Calculated properties

Formula & Symmetry & Method & Result \\
\hline
LiReO$_{3}$ & R3c, #161 & DFT (r2SCAN) & largest sphere-integrated spin magnetic moment 0.59 μ_B; stabilization energy of the best altermagnetic state over the best competing magnetic state -27 meV per magnetic atom \\
MnSn$_{2}$SbSe$_{5}$ & Cmc2$_{1}$, #36 & r2SCAN+rVV10 & largest sphere-integrated spin magnetic moment 3.76 μ_B; stabilization energy of the best altermagnetic state over the best competing magnetic state -32 meV per magnetic atom \\
Ba$_{2}$CeAlS$_{5}$ & Cmc2$_{1}$, #36 & r2SCAN+rVV10 & largest sphere-integrated spin magnetic moment 0.98 μ_B; stabilization energy of the best altermagnetic state over the best competing magnetic state -0.9 meV per magnetic atom \\
Co$_{3}$O$_{2}$F$_{4}$ & P2$_{1}$/c, #14 & r2SCAN+U & largest sphere-integrated spin magnetic moment 2.80 μ_B; mean spin-splitting energy over the uppermost 1 eV of the occupied bands 0.036 eV; splitting between spin-up and spin-down bands averaged over the bottom 1 eV of empty states 0.024 eV; stabilization energy of the best altermagnetic state over the best competing magnetic state 12 meV per magnetic atom \\